Computed values

CsTi₄Ru₁₀Al₄Sb₂ (I4/mmm) / r2SCAN meta-GGA / mass per unit volume: 7.68 g cm⁻³ / E_hull (compound itself excluded from the hull): 73 meV/atom / cohesive energy: 5.49 eV per atom / density of states at the Fermi energy: 0.52 per eV per atom
Ba₂SrTi₂O₇ (R3̄m) / r2SCAN meta-GGA / mass per unit volume: 5.13 g cm⁻³ / E_hull (compound itself excluded from the hull): 75 meV/atom / cohesive energy: 6.21 eV per atom
AgNiO₂ (C2/m) / r2SCAN meta-GGA / mass per unit volume: 7.03 g cm⁻³ / E_hull (compound itself excluded from the hull): 62 meV/atom / cohesive energy: 4.04 eV per atom / density of states at the Fermi energy: 0.12 per eV per atom
ScNbFeAl₃ (R3m) / r2SCAN meta-GGA / mass per unit volume: 4.71 g cm⁻³ / E_hull (compound itself excluded from the hull): 57 meV/atom / cohesive energy: 4.69 eV per atom / density of states at the Fermi energy: 0.54 per eV per atom
Ca2La3N4 (C2/m) / r2SCAN meta-GGA / mass per unit volume: 5.13 g cm⁻³ / cohesive energy: 5.20 eV per atom / density of states at the Fermi energy: 0.11 per eV per atom
Al₄PS₃Cl₃ (R3̄m) / r2SCAN+rVV10 / mass per unit volume: 1.85 g cm⁻³ / E_hull (compound itself excluded from the hull): 119 meV/atom / cohesive energy: 4.14 eV per atom
Mg₁₅PtHf₁₆N₃₂ (P4̄m2) / r2SCANh / mass per unit volume: 8.94 g cm⁻³ / E_hull (compound itself excluded from the hull): 38 meV/atom
La₇Cu₈RhO₁₆ (C2/m) / r2SCANh / mass per unit volume: 5.59 g cm⁻³ / E_hull (compound itself excluded from the hull): 60 meV/atom
Sc₄N₃Br (P6₃/mmc) / r2SCAN meta-GGA / mass per unit volume: 4.60 g cm⁻³ / cohesive energy: 5.85 eV per atom / density of states at the Fermi energy: 0.443 per eV per atom
Cs2Ag3Cu3Ge8Si6S24 (R3) / r2SCAN+rVV10 / mass per unit volume: 3.70 g cm⁻³ / E_hull (compound itself excluded from the hull): 85 meV/atom / cohesive energy: 3.98 eV per atom
Zn₂SiS₄ (I4̄) / r2SCAN meta-GGA / mass per unit volume: 3.40 g cm⁻³ / E_hull (compound itself excluded from the hull): 25 meV/atom / cohesive energy: 3.64 eV per atom
Ti₈O₂N₃ (C2/m) / r2SCAN meta-GGA / mass per unit volume: 5.10 g cm⁻³ / E_hull (compound itself excluded from the hull): 73 meV/atom / cohesive energy: 6.22 eV per atom / density of states at the Fermi energy: 0.57 per eV per atom